First-principles data

r2SCAN predicts that Cs2SnPbSe6 (P1, no. 1) (remark: doubtful: the cell and its end members may not have kept one structure) has an energy relative to the composition-weighted average of CsSnSe3 and CsPbSe3 in their P-1 forms of 18.91 meV per atom.